First-principles data

[LAK on r²SCAN geometries] α-Ga₂O₃ (R-3c) doped with Ti on 6.25% of the Ga sites (2.6×10²¹ cm⁻³), periodic charge-neutral dopants, lattice of the undoped crystal from r2SCAN, site point group 1, no spin-orbit coupling (remark: not checked against measurements; another form is close in energy, and other methods may prefer it): ⟨E⟩ − E_VBM of the lowest majority-spin Ti d conduction-band level = 5.00 eV, low-energy edge of the first majority-spin titanium d level in the conduction band, referenced to the valence band top = 4.92 eV, top of the lowest majority-spin Ti d level in the conduction band above the valence band edge = 5.09 eV, occupancy of the lowest majority-spin Ti d resonance in the conduction band = 0.0 %, Ti weight of the lowest majority-spin Ti d level in the conduction band = 87 %